With GLLB-SC, we obtain for B6P (R-3m, no. 166) a calculated energy band gap of 3.57 eV. Experimentally, it has a band gap of 3.3 eV (boron carbide type, 300 K, indirect, E perpendicular to c, optical absorption).

With LDA, we obtain for Ga4P3Sb (Amm2) a volume per atom of 21.6 Å3/atom.

Calculations on Al2Si2O7 (Fd-3m, no. 227) (at 6 GPa) with PBEsol (remark: without LO-TO splitting) yield a maximum zone-center phonon frequency (no LO-TO splitting) of 999 cm-1.

With PBEsol, we obtain for PbSnCdS3 (I4mm, no. 107) a theoretical density of 6.328 g/cm3, an average nearest-neighbor distance ⟨d_NN⟩ of 2.649 Å, a lattice parameter a of 4.068 Å, a c-axis length of 16.95 Å and an average distance from the Cd site to its 6 nearest neighbors of 2.786 Å.